clean Mo(110), surface Mo atom (bonded to H and 10 Mo, and to C of the adsorbate; level with the adsorbate-free surface's top heavy atom; one of 3 alike) beside intact adsorbed Mo(C6H6)2, adsorbed at an areal density of 0.89/nm² / r2SCAN on r2SCAN+rVV10 geometries (remark: partly dissociated, with a bond stretched by over 18%; at best metastable, as a reacted form is lower) / Bader charge of Mo (ground state): 0.19 e / Bader charge of Mo (with the core hole, counting its charge): -0.26 e / range of the initial-state Mo 3d5/2 shifts over the like atoms (highest less lowest): 0.28 eV